{"formula": "Ba₃Hf₃O₆(BO₃)₂", "sg": "P6̄2m, hexagonal", "xc": "HSE06", "calculated direct band gap [eV]": 5.46}
{"formula": "Th₅N₄H₈", "sg": "P1̄, triclinic", "xc": "HSE06", "calculated direct band gap [eV]": 2.31, "calculated band gap including spin-orbit coupling [eV]": 2.14}
{"formula": "(100)-oriented Na₇Mg₈CdOF₂₃ surface", "sg": "Pm, monoclinic", "xc": "r2SCAN", "surface energy γ [J/m2]": 0.79}
{"formula": "BaSb₂As", "sg": "C2, monoclinic", "xc": "r2SCAN+rVV10", "atomic volume [Å3/atom]": 32.2}
{"formula": "Mg₂Cr₃N₅", "sg": "Cmc2₁, orthorhombic", "xc": "r2SCAN", "ρ_calc [g/cm3]": 3.95, "E_hull (compound itself excluded from the hull) [meV/atom]": 112, "atomization energy per atom [eV per atom]": 4.54, "density of states at the Fermi level [per eV per atom]": 0.23}
{"formula": "LiV₃O₄", "sg": "Pm3̄m, cubic", "xc": "r2SCAN, for its lowest face", "surface energy [J/m2]": 1.26, "work function Φ [eV]": 2.17}
{"formula": "LiBaGa2AlN4", "sg": "P42/m", "xc": "TASK", "calculated TASK band gap indirectness (E_dir − Eg) [eV]": 0.00}
{"formula": "VRh", "sg": "P4/mmm", "xc": "r2SCAN", "shear modulus G [GPa]": 99, "E-modulus [GPa]": 263}